When Bi$_{2}$O$_{2}$ICl (#129) is calculated with r2SCAN+rVV10, the modulus of elasticity in shear is 26 GPa and the E-modulus is 67 GPa.